* Co6ZnGe in P4/mmm, spins ferromagnetic: r2SCAN meta-GGA density of states within about 0.2 eV of the Fermi level 0.557 states/eV per atom, spin polarisation near the Fermi level -45.62 %, largest spin moment on one atom 2.171 μB
* Y5Cu4Ga in P4/mmm: rMGGAC density of states within about 0.2 eV of the Fermi level 0.588 states/eV per atom
* SrMgPt4Sn2 in R-3m, +1.5% uniaxial strain along [0001]: DFT-LDA density of states within about 0.2 eV of the Fermi level 0.358 states/eV per atom
* Nb3Cu in Pm-3n: r2SCAN meta-GGA density of states within about 0.2 eV of the Fermi level 1.342 states/eV per atom, shear modulus (Hill average) 68.31 GPa, Young's modulus (Hill average) 181.6 GPa, elastic constant C11 311.6 GPa, elastic constant C12 109.9 GPa, elastic constant C44 52.39 GPa